First-principles data

With r2SCAN with HSE06's shift, we obtain for amorphous Si73Ba15K12 oxide (remark: a learned potential made the glass) a theoretical optical band gap Eg from the Tauc plot of 6.24 eV and a n at 633 nm of 1.543. Calculations on amorphous B–C–N (24 at.% B, 65 at.% C and 11 at.% N, 2.388 g/cc) with r2SCAN+rVV10 (remark: a learned potential made the glass) yield an elastic modulus of 283 GPa, an average coordination number of 3.18, a bond length averaged over all bonds of 1.484 Å, an E_form of 0.206 eV per atom and a hydrostatic stress (compression positive) of 1.8 GPa. With a learned potential, we obtain for amorphous AlSiScOx (Al:Si:Sc = 47:35:18) a mass density (ρ) of 2.784 g/cm³, an atomic density of 78.14 atoms/nm³ and an average cation coordination number of 4.475. With r2SCAN+rVV10, we obtain for amorphous SiN (atomic ratio Si:N = 63:37, 2.833 g/cc) (remark: a learned potential made the glass) an elastic modulus of 189 GPa, an average coordination number of 3.66, a bond length averaged over all bonds of 1.976 Å, an E_form of -0.537 eV per atom and a hydrostatic stress (compression positive) of 2.9 GPa. Calculations on amorphous Zn51Si23W20Ga6 oxide with DFT-r2SCAN (remark: a learned potential made the glass) yield a static relative permittivity of 8.69. Calculations on amorphous Fe85B5Co5P5 with DFT-r2SCAN (remark: a learned potential made the glass) yield a mass density (ρ) of 7.447 g/cm³, an average coordination number of 12.3, a bond length averaged over all bonds of 2.553 Å and an E_form of 0.0545 eV per atom. With r2SCAN with HSE06's shift, we obtain for amorphous TaLaNbTiOx (Ta:La:Nb:Ti = 50:30:11:9) (remark: a learned potential made the glass) a theoretical optical band gap Eg from the Tauc plot of 4.63 eV and a n at 633 nm of 2.096. Calculations on amorphous Ge–Sb–Te (7 at.% Ge, 39 at.% Sb and 54 at.% Te) with r2SCAN with HSE06's shift (remark: a learned potential made the glass; this method failed a lab check: Tauc gap, between like materials) yield a theoretical optical band gap Eg from the Tauc plot of 0.666 eV. With r2SCAN with HSE06's shift, we obtain for amorphous Ge–Te–S (48 at.% Ge, 14 at.% Te and 38 at.% S) (remark: a learned potential made the glass) a n at 1550 nm of 3.639. Calculations on amorphous Si₀.₅₈₂C₀.₄₁₈:H (21 at.% H, 2.357 g/cc) with r2SCAN+rVV10 (remark: a learned potential made the glass) yield an elastic modulus of 159 GPa, a bond length averaged over all bonds of 1.980 Å, an E_form of 0.138 eV per atom and a hydrostatic stress (compression positive) of -3.8 GPa. With r2SCAN+rVV10, we obtain for amorphous Si83Na17 oxide (remark: a learned potential made the glass) a mass density (ρ) of 2.314 g/cm³, an elastic modulus of 62.1 GPa, an average cation coordination number of 4.20, a bond length averaged over all bonds of 1.799 Å and an E_form of -2.90 eV per atom. Calculations on amorphous Hf-Al-O-N (cation ratio Hf:Al = 65:35, N/(N+O) = 0.5) with r2SCAN+rVV10 (remark: a learned potential made the glass) yield a mass density (ρ) of 8.224 g/cm³, an elastic modulus of 176 GPa, an average cation coordination number of 5.32, a bond length averaged over all bonds of 2.055 Å and an E_form of -2.53 eV per atom. With r2SCAN+rVV10, we obtain for amorphous Si-B-O-N (cation ratio Si:B = 51:49, N/(N+O) = 0.26) (remark: a learned potential made the glass) a mass density (ρ) of 2.129 g/cm³, an elastic modulus of 63.8 GPa, an average cation coordination number of 3.46, a bond length averaged over all bonds of 1.549 Å and an E_form of -2.22 eV per atom. Calculations on amorphous Ge43As22Sb5Se30 with r2SCAN+rVV10 (remark: a learned potential made the glass) yield a mass density (ρ) of 4.961 g/cm³, an elastic modulus of 39.4 GPa, an average coordination number of 3.18, a bond length averaged over all bonds of 2.491 Å and an E_form of -0.0192 eV per atom. Calculations on amorphous AsS (atomic ratio As:S = 60:40) with r2SCAN+D3 (remark: a learned potential made the glass) yield a theoretical bandgap without tail states of 1.72 eV. With a learned potential, we obtain for amorphous Si20S80 a mass density (ρ) of 1.740 g/cm³, an atomic density of 33.52 atoms/nm³ and an average coordination number of 2.409.